First-principles data

[r²SCAN] Ti4C3N (Pm-3m): resistivity rise at 300 K = 0.51 % per K, resistivity at 77 K = 0.70 μΩ cm, resistivity of 8nm wire along best of three axes at 300 K = 26 μΩ cm, current weighted mean free path at 300 K = 10 nm, Drude lifetime at 300 K = 14 fs, electronic thermal conductivity by Wiedemann Franz at 300 K = 48 W/(m K)
[r²SCAN] eta-Ti3N2 (R-3m, #166): resistivity rise at 300 K = 0.46 % per K, resistivity at 77 K = 2.5 μΩ cm, resistivity of 8nm wire along best of three axes at 300 K = 49 μΩ cm, current weighted mean free path at 300 K = 5.4 nm, Drude lifetime at 300 K = 15 fs, electronic thermal conductivity by Wiedemann Franz at 300 K = 18 W/(m K)